| crystal | symmetry | functional | result |
|---|---|---|---|
| ZrNbAlC | P-6m2 | DFT-LDA | density of states N(E) averaged over approximately E_F ± 0.4 eV 0.393 states/eV per atom |
| Hf3WPd4Si4 | Pm | r2SCAN meta-GGA | density of states N(E) averaged over approximately E_F ± 0.4 eV 0.439 states/eV per atom; mixing energy relative to WPdSi and HfPdSi in the Pnma structure 4.994 meV per atom |